First-principles data

Calculations on orthorhombic WTaO₅ (Amm2, No. 38) with PET-OMat-S (machine-learned potential) yield a lowest q = 0 optical phonon frequency ν_opt (minus sign if imaginary) of 50.95 cm^-1.
With EAM (force field), we obtain for monoclinic Pt₈CoFe₃ (P2/m, No. 10) (remark: not the ground state) a lowest q = 0 optical phonon frequency ν_opt (minus sign if imaginary) of 56.14 cm^-1.
Calculations on cubic ordered ZnSe₀.₂₅S₀.₇₅ (P4̄3m, No. 215) (pressurized to 5 GPa) with DFT (PBEsol) yield a lowest q = 0 optical phonon frequency ν_opt (minus sign if imaginary) of 74.43 cm^-1, an average high-frequency dielectric constant of 6.344, a direction-averaged n(0) of 2.519 and a ne − no of 0.000.
With bond-order (force field), we obtain for monoclinic Cd₆Se₅Te (Cm, No. 8) a lowest q = 0 optical phonon frequency ν_opt (minus sign if imaginary) of 47.72 cm^-1.
With GFN1-xTB (tight binding), we obtain for BP (Fmm2) a lowest q = 0 optical phonon frequency ν_opt (minus sign if imaginary) of -244.3 cm^-1.
With DFT (PBEsol), we obtain for cubic NbBaO₃ (Pm3̄m, No. 221) (pressurized to 20 GPa) a lowest q = 0 optical phonon frequency ν_opt (minus sign if imaginary) of 160.3 cm^-1.
With PET-OMat-S (machine-learned potential), we obtain for tetragonal CuFe (P4/mmm, No. 123) a lowest q = 0 optical phonon frequency ν_opt (minus sign if imaginary) of 68.70 cm^-1.
Calculations on trigonal B₂AsSb (P3m1, No. 156) (-0.8% (0001) biaxial strain) with DFT (PBEsol) yield a lowest q = 0 optical phonon frequency ν_opt (minus sign if imaginary) of 104.8 cm^-1.
Calculations on orthorhombic SiC (Imm2, No. 44) with GFN1-xTB (tight binding) yield a lowest q = 0 optical phonon frequency ν_opt (minus sign if imaginary) of 294.1 cm^-1.
Calculations on rhombohedral HfGeSi₄N₈ (R3m, No. 160) with GFN1-xTB (tight binding) yield a lowest q = 0 optical phonon frequency ν_opt (minus sign if imaginary) of 132.4 cm^-1.
Calculations on trigonal PtSnS₄ (P3̄m1, No. 164) with PET-OMAD-S+D3(BJ) (machine-learned potential) (remark: doubtful: it relaxed to a cell whose proportions differ from the given one's by over 8%) yield a lowest q = 0 optical phonon frequency ν_opt (minus sign if imaginary) of 48.05 cm^-1.
Calculations on trigonal Cd₃MgS₂Se₂ (P3m1, No. 156) with PET-MAD-S 1.6 (machine-learned potential) yield a lowest q = 0 optical phonon frequency ν_opt (minus sign if imaginary) of 30.62 cm^-1.